First-principles data

SnGeSi4 (P21), neutral Sn vacancy, 24-atom supercell
functional: mBJ
calculated highest occupied to lowest unoccupied eigenvalue gap: 0.000 eV

Hg5STe4 (Imm2), Bi at the Te position (site 1 of 2), Bi doping level: 25%
functional: DFT (LDA)
calculated highest occupied to lowest unoccupied eigenvalue gap: 0.000 eV

CdHgSeTe (P3m1), neutral Hg vacancy, 36-atom supercell
functional: DFT-PBE
calculated highest occupied to lowest unoccupied eigenvalue gap: 0.000 eV

Ga3AlSb4 (P3m1), As at the Sb position (site 1 of 4), 1/16 substitution
functional: DFT-PBEsol
calculated highest occupied to lowest unoccupied eigenvalue gap: 0.000 eV